{"formula": "Cu3AgCl4", "sg": "I-42m", "case": "-1.6% biaxial strain in the (001) plane", "xc": "DFT-PBEsol", "volume per atom [Å³ per atom]": 20}
{"formula": "Ag2 P1 Rb1 S4", "sg": "I-42m", "xc": "DFT (LDA)", "average electron effective mass [m0]": 0.22}
{"formula": "Co1 Si1 V1", "sg": "F-43m", "case": "ε_biax = +0.8% in the (001) plane", "xc": "DFT-r2SCAN", "remark": "without LO-TO splitting", "highest optical phonon frequency at Γ [cm-1]": 373}
{"formula": "Cd4Zn2S3Se3", "sg": "P3m1", "xc": "DFT-PBEsol", "C13 [GPa]": 42.19, "C33 [GPa]": 107.4, "C44 [GPa]": 15.91, "Poisson's ratio (Voigt–Reuss–Hill average)": 0.356, "polycrystalline longitudinal sound velocity [km s⁻¹]": 4.036, "polycrystalline shear wave velocity [km s⁻¹]": 1.908}
{"formula": "PbGe7", "sg": "I-42m", "xc": "DFT-PBEsol", "electronic DOS in a window of about ±0.2 eV centered on the Fermi energy [states/eV per atom]": 0.056, "polycrystalline shear modulus in the Voigt-Reuss-Hill approximation [GPa]": 37.12, "VRH-averaged elastic modulus E [GPa]": 91.96, "C11 [GPa]": 95.00, "C12 [GPa]": 40.40, "C13 [GPa]": 40.64}
{"formula": "Ag1 Co1 Te4", "sg": "P2/m", "xc": "DFT-PBEsol", "volume per atom [Å³ per atom]": 24}
{"formula": "AlPt2Ga", "sg": "I4/mmm", "xc": "WC", "volume per atom [Å³ per atom]": 15}
{"formula": "Au2 Rb2 Te4 Th1", "sg": "C2/m", "xc": "DFT-HSE06", "computed lowest direct bandgap [eV]": 1.349}
{"formula": "La4 O3 Se1", "sg": "Pm-3m", "xc": "WC", "electronic DOS in a window of about ±0.4 eV centered on the Fermi energy [states/eV per atom]": 0.515, "E_mix (ref. LaSe and LaO, both Fm-3m) [meV atom⁻¹]": 374.7}
{"formula": "Cl1 F6 Rb1", "sg": "R-3m", "xc": "optB88-vdW", "E_f [eV atom⁻¹]": -1.4}
{"formula": "Al4 Co2 Fe1", "sg": "I4/mmm", "xc": "DFT-r2SCAN", "remark": "doubtful", "E_f [eV atom⁻¹]": -0.3}
{"formula": "Hg2 O3 Zn1", "sg": "Cc", "xc": "MACE-MPA-0+D3(BJ) (machine-learned potential)", "volume per atom [Å³ per atom]": 16}
{"formula": "Ga2SeS4", "sg": "C2/m", "xc": "MACE-MPA-0+D3(BJ) (machine-learned potential)", "E_f [eV atom⁻¹]": -0.5}
{"formula": "Ag2 B1 Ga1 O4", "sg": "I-4", "xc": "DFT-PBEsol", "remark": "doubtful", "ε∞ (isotropic average)": 5.419, "isotropically averaged refractive index n(λ → ∞)": 2.328}
{"formula": "Lu4C2SbAs", "sg": "P-6m2", "xc": "LAK", "computed band gap Eg [eV]": 0.0}
{"formula": "ordered Mg0.25Hg0.75Se0.25Te0.75", "sg": "R3m", "case": "ε_biax = +0.8% in the (0001) plane", "xc": "PET-OMat-S (machine-learned potential)", "lowest zone-center optical phonon frequency (negative if imaginary) [cm-1]": 17.37}